We ran PBEsol on substitutional W solute on the Ru site at the core of a basal-slip ⟨a⟩ edge dislocation in ruthenium [P6_3/mmc, No. 194] (Burgers vector 1/3⟨11-20⟩, line along ⟨1-100⟩, glide plane (0001), one defect per 9.3 Å of line) and found that its shortest interatomic distance to W at the core is 2.53 Å, its Löwdin atomic charge of W at the dislocation core is 0.25 e, its distance from the dislocation core center to the most stable site is 1.8 Å and its excess Voronoi volume of the lowest-energy site, evaluated in the undecorated dislocation core is 8.9 %.
When W_Ta at the 1/2⟨111⟩ edge dislocation in tantalum [Im-3m, No. 229] (Burgers vector 1/2⟨111⟩, line along ⟨112⟩, glide plane (110), one defect per 8.0 Å of line) is calculated with PBEsol, the d_NN(W) in the bulk is 2.8 Å and the Löwdin charge of W in the bulk is 0.12 e.
We ran r²SCAN on W interstitial at the Lomer dislocation in silicon [Fd-3m, No. 227] (Burgers vector 1/2⟨110⟩, line along ⟨110⟩, glide plane (001), core structure: 5/7 ring, one defect per 15.4 Å of line) (remark: the crystal between the cell's cores is strongly sheared) and found that its nearest-neighbor distance of W at the dislocation core, charge state 0 is 2.39 Å, its Löwdin atomic charge of W at the dislocation core (defect charge state 0) is 0.24 e, its distance of the lowest-energy site from the dislocation core centre, charge state 0 is 4.7 Å and its percentage excess in Voronoi volume, in the pristine core, at its preferred site in charge state 0 is 1.6 %.
When tungsten on the cobalt site at the prism-plane a-type edge dislocation in cobalt [P6_3/mmc, No. 194] (Burgers vector 1/3⟨11-20⟩, line along [0001], glide plane (1-100), one defect per 8.2 Å of line) is calculated with RPBE, the d_NN(W) in the bulk is 2.54 Å, the Löwdin charge of W in the bulk is -0.09 e and the m_Hirshfeld(W) in the bulk is 0.62 μB.